Simulation summary

## Bi2S3, P substituting for S (3-fold site) in a sheet, 16.7% P
DFT (PBEsol) results
theoretical largest E_g near the Fermi energy: 0.734 eV
theoretical gap between the highest occupied and lowest unoccupied levels: 0.000 eV

## beta-SiC, substitutional B on the C site (B_C), on 1 of 16 sublattice sites
RPBE results
theoretical largest E_g near the Fermi energy: 1.121 eV
theoretical gap between the highest occupied and lowest unoccupied levels: 0.000 eV
experiment: undoped SiC (3C, F-43m): band gap = 2.2 eV (298 K)

## Y3LaO6 [No. 156], substitutional Lu on the Y site (Lu_Y) (site 1 of 3), on 1 of 12 sublattice sites
hybrid DFT (HSE06) results
theoretical largest E_g near the Fermi energy: 5.575 eV
theoretical gap between the highest occupied and lowest unoccupied levels: 5.575 eV

## SnGeO4 [No. 13], substitutional H on the O site (H_O) (next to 1 Ge and 2 Sn), on 1 of 16 sublattice sites
DFT (PBEsol) results
theoretical largest E_g near the Fermi energy: 2.016 eV
theoretical gap between the highest occupied and lowest unoccupied levels: 0.000 eV

## LiInTe2 [P3m1], neutral Te vacancy (next to 1 In and 3 Li), 36-atom cell
optB88-vdW results
theoretical largest E_g near the Fermi energy: 0.251 eV
theoretical gap between the highest occupied and lowest unoccupied levels: 0.251 eV
experiment: undoped LiInTe2 (chalcopyrite, I-42d): band gap = 1.46 eV

## SnGe2Si3N8 [No. 6], neutral interstitial Sn (Sn_i), supercell of 42 atoms
PBE0 results
theoretical largest E_g near the Fermi energy: 3.261 eV
theoretical gap between the highest occupied and lowest unoccupied levels: 3.261 eV

## SnSiO4 [Pc], neutral Sn vacancy, 24-atom cell
PBE+D3 results
theoretical largest E_g near the Fermi energy: 1.738 eV
theoretical gap between the highest occupied and lowest unoccupied levels: 0.095 eV

## SnC [No. 186]
DFT (r2SCAN) results
theoretical largest E_g near the Fermi energy: 1.073 eV
theoretical gap between the highest occupied and lowest unoccupied levels: 1.073 eV